{"formula": "amorphous InGaZnO4", "case": "O atom (bonded to 2 In, 1 Ga and 1 Zn at 1.85 to 2.13 Å), non-defective cell, melt-quench realization 6", "xc": "r2SCAN with semicore states", "remark": "such values missed their lab check; a learned potential made the glass", "¹⁷O NMR quadrupolar coupling parameter C_Q [MHz]": 1.40}